Simulation summary

Crystal & Symmetry & Theory & Volume [A^3/atom] \\
\hline
Ba2Ag6As5 & I4/mmm & DFT (PBEsol) & 21.8 \\